Computed values

## Al2CoSO8 [Cmmm, no. 65], -0.8% biaxial strain in the (001) plane
DFT-HSE06 results
largest Al–ligand distance in the first coordination shell: 1.987 Å
out-of-plane strain normal to (001): 0.347 %

## AlMn3Ta2 [Cmmm, no. 65], -2.4% biaxial strain in the (001) plane
DFT-PBEsol results
largest Al–ligand distance in the first coordination shell: 3.093 Å
out-of-plane strain normal to (001): 2.030 %

## YAlO3 [Pnma]
DFT-HSE06 results
largest Al–ligand distance in the first coordination shell: 1.923 Å

## Co5PdAl6 [Cmmm]
DFT-PBEsol results
largest Al–ligand distance in the first coordination shell: 3.028 Å

## AlLa2Si [Amm2, no. 38], -4.5% biaxial strain in the (010) plane
DFT-r2SCAN results
largest Al–ligand distance in the first coordination shell: 2.559 Å
out-of-plane strain normal to (010): 3.743 %

## Al3Pd7 [C2/m, no. 12], -0.8% biaxial strain in the (010) plane
DFT-r2SCAN results
largest Al–ligand distance in the first coordination shell: 3.083 Å
out-of-plane strain normal to (010): 0.930 %

## ordered In0.25Al0.75As0.125P0.125Sb0.75 [Cm, no. 8], -1.5% biaxial strain in the (001) plane
DFT-HSE06 results
largest Al–ligand distance in the first coordination shell: 2.699 Å
out-of-plane strain normal to (001): 0.822 %

## AlCu2Ag2 [Imm2, no. 44], -3% uniaxial strain along [100]
DFT-r2SCAN results
largest Al–ligand distance in the first coordination shell: 2.952 Å
mean transverse normal strain: 1.493 %